Calculations on a shorted capacitor of polar (Pca21) Hf0.5Zr0.5O2 (001) between Mo(110) electrodes (8 cation planes thick, ordered alloy, bcc Mo strained to fit the film, abrupt single-domain model, polarization counted from cubic fluorite, with Nb in place of the metal of the electrode's first plane at its top interface, polarized away from the top interface, planes counted from the interface that the polarization points away from) with r2SCAN+rVV10 (remark: not checked against measurements) yield a DOS(EF) of cation plane 1 of 0.16 per eV per cation, a DOS(EF) of cation plane 2 of 0.0078 per eV per cation, a DOS(EF) of cation plane 3 of 0.00085 per eV per cation, a DOS(EF) of cation plane 4 of 7.6e-05 per eV per cation, a DOS(EF) of cation plane 5 of 5.4e-05 per eV per cation and a DOS(EF) of cation plane 6 of 0.00071 per eV per cation.
With hybrid DFT (HSE06), we obtain for the Ta site occupied by La in a stack of amorphous Ta2O5 between two TiN(001) contacts with an extra 5.2 O per nm² (2.9 Å from the outermost atomic plane of the electrode at interface 1, coordinated by 1 N and 6 O, 8.6×10¹³ cm⁻²) (remark: one site in one model; includes a wider rearrangement of the stack; a hybrid's energy for a metal is a doubtful reference; not checked against measurements) a formation energy at the electrode's Fermi level (against double hcp La and bcc Ta) of -1.71 eV.
With RPBE, we obtain for a regular Si-Si bond near the interface of SiO2 on Si(001) (model 3) (1.6 Å into the Si from interface 1, total charge 0, reaction: Si-Si + H2S → Si-SH + H-Si) (remark: one path at one site in one model; an end point may not be fully relaxed; more than one step, with one saddle converged; not checked against measurements) a transition-state energy relative to the isolated neutral site and gas-phase H2S of 3.66 eV.
With rev-vdW-DF2, we obtain for the reaction Ru(acac)3* → Ru(CH3C(O)CHC(CH2)O)(acac)2* + H* on Ru(10-15) precovered with 5.9 NH per nm² (1.69 nm² cell, acac: acetylacetonate) (remark: this method missed its lab check on clean surfaces' barriers; the layer rearranges into a higher form than its reference, and a lower one may exist; the search may have missed a lower arrangement of the layer) an intrinsic activation energy of the surface step, from the adsorbed reactant of 0.47 eV, an apparent activation energy relative to the gas-phase reactant of -2.04 eV and a transition-state destabilisation relative to the clean surface, both energies referenced to the gas (positive = less stable) of 3.10 eV.